DFT results

Zn<sub>4</sub>S<sub>2</sub>SeTe in I-42m, no. 121 by PBEsol => bulk modulus B<sub>0</sub> 66 GPa